Q: What does r2SCAN+rVV10 give for a C atom (in C3NiO3; bonded to O and Ni) of the adsorbed product of the step Ni(CO)4 → Ni(CO)3* + CO* on bare Ir(111) (coverage 0.98 per nm²) (remark: the product may have lower forms)?
A: The bond length C-O is 1.14 Å, the bond length C-Ni is 1.76 Å and the height above the adsorbate-free surface's top heavy atom is 3.6 Å.

Q: What does r2SCAN+rVV10 give for a C atom (in a molecule with no bond to the surface; bonded to O and 2 C; one of 2 alike) of intact adsorbed 2,2,6,6-tetramethyl-3,5-heptanedione (enol) on low-cristobalite SiO2 (101) facet carrying trimethylsilyloxy groups at 2.4/nm² and OH at 2.4/nm² (surface coverage 0.61 nm⁻²) (remark: one of several forms of this termination)?
A: The bond length C-O is 1.32 Å, the shortest bond length C-C is 1.37 Å, the longest bond length C-C is 1.51 Å and the height above the adsorbate-free surface's top heavy atom is 1.2 Å.